Calculations on the reaction Ru(tmm)(CO)3 → Ru(tmm)(CO)2* + CO* (Ru(tmm)(CO)3 = tricarbonyl(trimethylenemethane)ruthenium) at a full inhibitor layer of 1,3-diisopropylimidazol-2-ylidene (bound by IiPr → C9H15N2* + ½ H2; 1.9 per nm²) on bare Ru(0001) surface (1.57 nm² cell, gas at 10 Pa) with transition-state theory on optB88-vdW//r2SCAN+rVV10 (remark: not checked against measurements; a higher saddle may lie on the way; a spectator ligand has slipped on or left its metal; from a constrained structure, not a true saddle; the inhibitors move aside, over an unknown barrier; the product can fall back, so it assumes a further step that takes 1 s; with estimated vibrations) yield a log10 of the net rate per site in s⁻¹ at 150 °C, ignoring competing reactions of -18.4, a log10 of the net rate per site in s⁻¹ at 250 °C, ignoring competing reactions of -16.5 and a log10 of the net rate per site in s⁻¹ at 350 °C, ignoring competing reactions of -16.1.
With r2SCAN+rVV10, we obtain for the reaction MoO2Br2 → MoO2Br* + Br* at a full inhibitor layer of bis(dimethylamino)dimethylsilane (bound by SiMe2(NMe2)2 → SiC4H12N* + C2H6N*; 1.3 per nm²), less one molecule per cell, on bare W(110) surface (1.48 nm² cell) (remark: not checked against measurements; other bonds change too) an energy change of reaction from isolated reactants to adsorbed products of -5.26 eV.